Simulation summary

With r2SCAN meta-GGA, we obtain for amorphous Ga-Zn-O (Ga:Zn = 2:1) (remark: a learned potential made the glass) a P(CN = 2) for O of 2 %, a P(CN = 3) for O of 82 %, a P(CN = 4) for O of 16 % and a P(CN = 5) for O of 0 %.
Calculations on AlMe2Cl adsorbed on α-quartz SiO2(0001) with 9.7 F per nm² (coverage 0.70 per nm², reacted: split into AlCH3FCl (with F from the surface, on F) and CH3 (on Si), 1 Al-C bond opened) with HSE06-D3//r²SCAN+rVV10 (remark: not checked against measurements; counts from the monomer, though the vapour can be largely dimers; other products may be lower) yield an E_ads for reactive adsorption from the gas phase (negative if exothermic) of -1.31 eV.
Calculations on aqueous [Hf(C2O4)(H2O)6]²⁺ (square antiprismatic, singlet, ligand bound by 2 carboxyl O; ligand, in any protonation state: oxalate) with ωB97M-V/SMD//B3LYP-D4 with no outer waters yield a HOMO eigenvalue of -10.344 eV, a LUMO energy (may be a diffuse state) of 0.325 eV, a solvation energy from a continuum solvent model of -1172.7 kJ mol⁻¹ and an electric dipole moment μ (centre-of-mass origin) of 31.44 D.
Calculations on MoO2Cl2 adsorbed on a full inhibitor layer of hexanethiol (bound by HexSH → C6H13* + S* + ½ H2; 2.6 per nm²) on bare Mo(110) (1.54 nm² cell) with rev-vdW-DF2//r²SCAN+rVV10 (remark: not checked against measurements; the inhibitors move aside, over an unknown barrier) yield a molecular adsorption energy, E(surface + molecule) − E(surface) − E(molecule) of -2.13 eV.
With B2GP-PLYP-D3(BJ)//ωB97X-D3(BJ), we obtain for the PtCl(CO)⁻ + Cl dissociation channel of electron attachment to an isolated PtCl2(CO) molecule (remark: not checked against measurements) an Eth (thermochemical, 0 K) of -1.28 eV.
Calculations on (cyclopentadienyl)trimethoxohafnium adsorbed on a full inhibitor layer of bis(dimethylamino)dimethylsilane (bound by SiMe2(NMe2)2 → SiC6H17N2* + ½ H2; 1.9 per nm²), less one molecule per cell, on clean (0001) surface of ruthenium (A = 1.57 nm², P = 10 Pa) with transition-state theory on r²SCAN+rVV10 (remark: not checked against measurements; with estimated vibrations) yield a log10 of the equilibrium site occupancy (fraction of sites) by the intact molecule at 250 °C, neglecting reactions of -2.0.
With harmonic transition-state theory on optB88-vdW//rev-vdW-DF2, we obtain for the reaction AlH2(Me-amd)* → AlH(Me-amd)* + H* on Rh(111) (Me-amd: N,N'-dimethylacetamidinate) (remark: the same calculation in rev-vdW-DF2 missed its lab check on barriers; the path may not begin at the reactant's pose; no saddle was found on the path) a 300 °C reverse rate constant per site at unit coverages, log10(k/s⁻¹) of 12.7 and a log₁₀ of the surface reaction probability per collision from the gas phase at 300 °C of 0.0.
Calculations on the reaction O-H* + Hf(MeCp)2Me(OMe) → O-Hf(MeCp)2Me* + MeOH (Hf(MeCp)2Me(OMe) = methoxo(methyl)bis(methylcyclopentadienyl)hafnium) at a full inhibitor layer of (dimethylamino)trimethylsilane (bound by SiMe3(NMe2) + H* → SiC3H9* + C2H7N; 2.5 per nm²) on OH-terminated amorphous HfO2 (6.7 OH nm⁻²) (A = 1.19 nm², P = 10 Pa) with transition-state theory on HSE06-D3(BJ)//r²SCAN+rVV10 (remark: not checked against measurements; a surface atom is drawn up, over an unknown barrier; an unconfirmed saddle; one patch of a glass that a learned potential made; with estimated vibrations) yield a log10 of the site-normalized net reaction rate in s⁻¹ at 150 °C, with competing channels neglected of -22.2, a log10 of the site-normalized net reaction rate in s⁻¹ at 250 °C, with competing channels neglected of -18.7 and a log10 of the site-normalized net reaction rate in s⁻¹ at 350 °C, with competing channels neglected of -16.4.
With ωB97M-V//PBE0-D3(BJ), we obtain for the gas-phase reaction NbCl5(OMe2) → NbCl5 + Me2O (remark: not checked against measurements) a bond-breaking enthalpy at 298 K of 76.6 kJ mol⁻¹, a reaction free energy at 298 K and 1 bar of 30 kJ mol⁻¹, a reaction free energy at 500 K and 1 bar of -2 kJ mol⁻¹ and a reaction free energy at 700 K and 1 bar of -32 kJ mol⁻¹.
With r2SCAN meta-GGA, we obtain for 0.463 at.% Al-substituted Si (Fd-3m, impurity density 2.3×10²⁰ cm⁻³) (periodic charge-neutral doping, pristine r2SCAN lattice constants) (remark: the same calculation in HSE06 missed its lab check) a relative change in the optical effective mass due to spin-orbit coupling for the undoped host at the same hole density in the rigid-band approximation of 5 %.
Calculations on the reaction O-[C4H12NSi]* + AlMe2(OiPr) → O-AlMe(OiPr)* + [C4H12NSi]Me (AlMe2(OiPr) = isopropoxodimethylaluminium) at a full inhibitor layer of bis(dimethylamino)dimethylsilane (bound by SiMe2(NMe2)2 + H* → SiC4H12N* + C2H7N; 1.8 per nm²) on OH-terminated amorphous Al2O3 (7.2 OH nm⁻²) (A = 1.11 nm², P = 10 Pa) with transition-state theory on HSE06-D3(BJ)//r²SCAN+rVV10 (remark: not checked against measurements; one patch of a glass that a learned potential made; the slab has a lower form; with estimated vibrations) yield a log10 of the site-normalized net reaction rate in s⁻¹ at 150 °C, with competing channels neglected of -19.0, a log10 of the site-normalized net reaction rate in s⁻¹ at 250 °C, with competing channels neglected of -12.9 and a log10 of the site-normalized net reaction rate in s⁻¹ at 350 °C, with competing channels neglected of -10.5.
With ωB97M-V//ωB97X-D3(BJ), we obtain for the gas-phase dissociation Mo(NtBu)Br⁻ → MoBr⁻ + NtBu (remark: not checked against measurements) a fragmentation energy at 0 K of 4.61 eV.
With optB88-vdW//rev-vdW-DF2, we obtain for SiH3 adsorbed on Cu(111) (supercell area of 0.9 nm²) (remark: at best metastable in rev-vdW-DF2) an average formation energy per adsorbed species at 8.9 per square nanometre, relative to SiH4 and H2 in the gas phase of 0.10 eV.
With r²SCAN+rVV10, we obtain for the reaction F* + H* → HF(g) (recombinative desorption) at an atom of a step's edge and the lower terrace's nearest (C-F and Si-H) on otherwise H-passivated 4H-SiC(0001) surface with bilayer-high steps (2.62 nm² supercell) a ZPE correction to the barrier of -0.16 eV and a ZPE(separated products) − ZPE(initial state) of -0.07 eV.
With r²SCAN+rVV10, we obtain for polar orthorhombic (Pca21) Hf0.5Zr0.5O2 with Ge on 6.25% of the cation sites ((111)-oriented film at 0% epitaxial strain, biaxial, one Hf15Zr15Ge2O64 special quasirandom structure, uniform switching through the Pbcm phase, oxygen ions passing through the cation planes) a mean anion travel with respect to the cation sublattice of 0.787 Å and an anion effective charge Z_eff averaged over its displacement of -2.04 e.
Calculations on dissociative electron capture by gaseous SnI3 to give SnI2 + I⁻ with B2GP-PLYP-D3(BJ)//ωB97X-D3(BJ) (remark: not checked against measurements) yield an Eth (thermochemical, 0 K) of -1.88 eV.